Simulation summary

Cs2HfCl8 [C2/m] was studied in r²SCAN+rVV10, where its field gradient Vzz (Cs) equals 2.68 ×10²¹ V/m², its field gradient's asymmetry (Cs) equals 0.96, its quadrupole coupling size (Cs) equals 0.222 MHz, its highest NQR line (Cs) equals 0.043 MHz, its field gradient Vzz (Hf) equals 14.2 ×10²¹ V/m² and its field gradient's asymmetry (Hf) equals 0.04.
Au1 Br6 Cs1 Cu1 [P1] was studied in r²SCAN+rVV10, where its volume equals 32.4 Å³ per atom.
Within r2SCAN meta-GGA, TlAcTeO6 [P-31c] is found to have an electrons per atom (filled shells, Tl 6s) of 0.7, a band centre from the valence band top (filled shells, Tl 6s) of -5.21 eV, an electrons per atom (filled shells, Tl 6p) of 0.7, a band centre from the valence band top (filled shells, Tl 6p) of -2.81 eV, an electrons per atom (filled shells, Ac 6d) of 0.9 and a band centre from the valence band top (filled shells, Ac 6d) of -2.67 eV.
Within r²SCAN+U, Mg14 Ni1 O16 Zn1 [Pmmm] is found to have a distance to the next valence band of its spin of 0.35 eV.